DFT results

[r2SCAN] Ti2Ge3Si (space group C2221), dilute Pb solute: E_sol(Pb) = 1.45 eV, dissolution energy of lead at saturation = 1.45 eV, volume change per Pb solute atom = 14.5 Å3